Computed values

C replacing O, plus added H, near the interface of an amorphous Al$_{2}$O$_{3}$ layer on amorphous InGaZnO$_{4}$, 3.5 Å into the amorphous InGaZnO4 from interface 2
functional: r²SCAN
remark: one site in one model; includes a wider rearrangement of the stack; an unsure charge correction; the passivant doesn't stay bonded at the defect; not checked against measurements
binding energy of H relative to interstitial H at 4.7 Å into the amorphous InGaZnO$_{4}$, positive for bound, E$_{F}$ at the a-InGaZnO$_{4}$ VBM: -0.92 eV
binding energy (positive if bound) relative to interstitial H 4.7 Å into the amorphous InGaZnO$_{4}$, Fermi level at mid-gap of amorphous InGaZnO$_{4}$: -0.92 eV
binding energy versus interstitial H 4.7 Å into amorphous InGaZnO$_{4}$, positive if bound, n-type limit with E$_{F}$ at the a-InGaZnO$_{4}$ CBM: -0.91 eV